Simulation summary

r2SCAN+rVV10 run on α-cristobalite SiO2(101) with 2.4 OSiMe3 and 2.4 OH per nm², surface O atom (bonded to H and Si, and to Ti of the adsorbate; 3.3 Å below the adsorbate-free surface's top heavy atom) beside intact adsorbed TiBr4, coverage 0.61 per nm² (remark: one of several forms of this termination) finished: length of the O–H bond = 0.97 Å, length of the O–Si bond = 1.67 Å, d(O–Ti_ads) = 2.27 Å
r2SCAN+rVV10 run on hydroxylated wz-ZnO(0001) (5.6 μ-OH nm⁻²), surface O atom (bonded to H and Zn, and to Zn of the adsorbate; 0.6 Å above the adsorbate-free surface's top heavy atom) beside the adsorbed product of the step O-ZnEt* + N2O → O-Zn(OEt)* + N2 (earlier: ZnEt2 binds at O-H and loses Et as C2H6), θ = 0.92 nm⁻² (remark: the slab has an unscreened polarization field; the product may have lower forms) finished: length of the O–H bond = 0.96 Å, length of the O–Zn bond = 1.98 Å, d(O–Zn_ads) = 1.97 Å
r2SCAN+rVV10 run on a-InGaZnO4 functionalized with OH at 6.9 groups/nm², O atom (in Cl2HOSi; bonded to H and Si; donating an H bond to O) of the adsorbed product of the step O-SiCl3* + H2O → O-SiCl2(OH)* + HCl (earlier: SiCl4 binds at O-H and loses Cl as HCl), θ = 0.86 nm⁻² (remark: one small patch, and a learned potential made the glass; the surface is metastable, as it has a lower form; the product may have lower forms) finished: length of the O–H bond = 1.00 Å, length of the O–Si bond = 1.60 Å, H-bond distance between its own H and the accepting O atom = 1.64 Å, height above the topmost non-hydrogen atom of the adsorbate-free surface = 1.2 Å
r2SCAN+rVV10 run on bare bixbyite Y2O3(111), surface O atom (bonded to H and 3 Y; 0.2 Å above the adsorbate-free surface's top heavy atom) beside reacted EtSH (split into C2H5S (on Y) and H (on O)), coverage 0.52 per nm² (remark: other products may be lower) finished: length of the O–H bond = 0.96 Å, min. O-Y bond distance = 2.38 Å, length of the longest oxygen–yttrium bond = 2.43 Å
r2SCAN+rVV10 run on pristine W(110), O atom (bonded to H and O) of intact adsorbed H2O2, θ = 0.88 nm⁻² (remark: at best metastable, as a reacted form is lower) finished: length of the O–H bond = 0.98 Å, bond length d(O-O) = 1.50 Å, height above the topmost non-hydrogen atom of the adsorbate-free surface = 3.1 Å
r2SCAN+rVV10 run on hydroxylated α-Al2O3(0001), with 15.3 bridging OH per nm², surface O atom (bonded to H and 2 Al, and to Al of the adsorbate; donating 2 H bonds to O; level with the adsorbate-free surface's top heavy atom; one of 2 alike) beside the adsorbed product of the step O-AlMe(OiPr)* + O3 → O-Al(OiPr)(OOOMe)* (earlier: AlMe2(OiPr) monomer binds at O-H and loses Me as CH4), coverage 0.73 per nm² (remark: the product may have lower forms) finished: length of the O–H bond = 0.98 Å, min. O-Al bond distance = 1.89 Å, length of the longest oxygen–aluminum bond = 1.98 Å, d(O–Al_ads) = 2.06 Å, r(H···O) of the shortest donated H-bond = 2.02 Å
r2SCAN+rVV10 run on (-111)-oriented monoclinic HfO2 with a hydroxylated surface holding 2.3 terminal OH, 2.3 bridged OH and 2.3 H2O per square nanometre, surface O atom (bonded to H and 3 Hf; donating an H bond to S; 1.3 Å below the adsorbate-free surface's top heavy atom) beside reacted H2S (split into SH (on Hf) and H (on O)), θ = 0.76 nm⁻² (remark: other products may be lower) finished: length of the O–H bond = 1.00 Å, min. O-Hf bond distance = 2.12 Å, length of the longest oxygen–hafnium bond = 2.69 Å, H-bond distance between its own H and the accepting S atom = 2.07 Å
r2SCAN+rVV10 run on Ge(100)-(2×1), with one OH and one H on each dimer, and every OH on the same side of the row, surface O atom (bonded to H, and to Si of the adsorbate; donating an H bond to O; 0.2 Å above the adsorbate-free surface's top heavy atom) beside reacted SiH2Cl2 (split into Cl2H2OSi (with OH from the slab, with no bond to the surface) and H (on Ge)), coverage 0.78 per nm² (remark: other products may be lower) finished: length of the O–H bond = 0.99 Å, d(O–Si_ads) = 1.61 Å, H-bond distance between its own H and the accepting O atom = 1.65 Å
r2SCAN+rVV10 run on (0001) surface of β-Si3N4 with OH and NH coverages of 6.0 and 6.0 nm⁻², surface O atom (bonded to H and Si, and to Ga of the adsorbate; accepting an H bond from N, donating an H bond to N; 0.1 Å below the adsorbate-free surface's top heavy atom) beside intact adsorbed GaMe3, θ = 0.67 nm⁻² (remark: the surface is metastable, as it has a lower form) finished: length of the O–H bond = 1.00 Å, length of the O–Si bond = 1.65 Å, d(O–Ga_ads) = 2.20 Å, length of the hydrogen bond accepted from nitrogen, measured between H and the acceptor = 2.25 Å, H-bond distance between its own H and the accepting N atom = 1.77 Å
r2SCAN+rVV10 run on pristine Rh(111), O atom (bonded to H and Si, and to Rh of the surface) of intact adsorbed SiMe3(OH), θ = 1.01 nm⁻² finished: length of the O–H bond = 0.97 Å, length of the O–Si bond = 1.70 Å, adsorbate–substrate bond distance d(O–Rh) = 2.21 Å, height above the topmost non-hydrogen atom of the adsorbate-free surface = 2.3 Å
r2SCAN+rVV10 run on pristine Co(0001), O atom (bonded to H and C, and to Co of the surface) of intact adsorbed CF3COOH, θ = 1.19 nm⁻² finished: length of the O–H bond = 0.97 Å, length of the O–C bond = 1.43 Å, adsorbate–substrate bond distance d(O–Co) = 2.18 Å, height above the topmost non-hydrogen atom of the adsorbate-free surface = 2.2 Å
r2SCAN+rVV10 run on clean (-111) face of ZrO2 in the monoclinic phase, O atom (bonded to H and O, and to Zr of the surface; donating an H bond to O) of intact adsorbed H2O2, θ = 0.75 nm⁻² (remark: at best metastable, as a reacted form is lower) finished: length of the O–H bond = 1.05 Å, bond length d(O-O) = 1.45 Å, adsorbate–substrate bond distance d(O–Zr) = 2.28 Å, H-bond distance between its own H and the accepting O atom = 1.48 Å, height above the topmost non-hydrogen atom of the adsorbate-free surface = 0.7 Å
r2SCAN+rVV10 run on hydroxyl-covered hexagonal La2O3(0001) bearing 10.0 OH groups per square nanometer, O atom (in C6H17N2OZr; bonded to H and Zr, and to La of the surface; accepting an H bond from O) of the adsorbed product of the step O-Zr(NEtMe)3* + H2O → O-Zr(NEtMe)2(OH)* + HNEtMe (earlier: Zr(NEtMe)4 binds at O-H and loses NEtMe as HNEtMe), θ = 0.83 nm⁻² (remark: one of several forms of this termination; the surface is metastable, as it has a lower form; the product may have lower forms) finished: length of the O–H bond = 0.96 Å, length of the O–Zr bond = 2.12 Å, adsorbate–substrate bond distance d(O–La) = 2.63 Å, length of the hydrogen bond accepted from oxygen, measured between H and the acceptor = 1.92 Å, height above the topmost non-hydrogen atom of the adsorbate-free surface = 0.7 Å
r2SCAN+rVV10 run on AlN(0001) with 75% OH and 25% H2O on the top-layer Al sites, surface O atom (bonded to H and Al, and to Hf of the adsorbate; donating an H bond to O; 0.1 Å above the adsorbate-free surface's top heavy atom) beside intact adsorbed Hf(NMe2)4, θ = 1.00 nm⁻² (remark: the slab has an unscreened polarization field; the surface is metastable, as it has a lower form; at best metastable, as a reacted form is lower) finished: length of the O–H bond = 1.00 Å, length of the O–Al bond = 1.80 Å, d(O–Hf_ads) = 2.41 Å, H-bond distance between its own H and the accepting O atom = 1.71 Å